{"compound": "BaAg2SiSe2Te2", "space_group": "C2, no. 5", "method": "SevenNet-l3i5 (machine-learned potential)", "volume [A^3/atom]": 29.8}
{"compound": "CaZn3Ga", "space_group": "I4mm, no. 107", "system": "Hg_Ga, 1 in every 5 substituted", "method": "DFT (r2SCAN)", "density of electronic states g(E) within roughly 0.4 eV on either side of the Fermi level [states/eV per atom]": 0.393}
{"compound": "CaLa2Zn", "space_group": "P4mm", "system": "neutral La vacancy (13-fold site), 32-atom cell, from the pure elements", "method": "vdW-DF-cx", "remark": "doubtful: it includes the strain energy of another functional's geometry", "E_f [eV]": 2.41}
{"compound": "WAs2", "space_group": "C2/m, no. 12", "system": "Bi_As (8-fold site), 1 in every 24 substituted", "method": "r2SCAN-L", "remark": "doubtful: it includes the strain energy of another functional's geometry", "substitution energy [eV]": 1.57}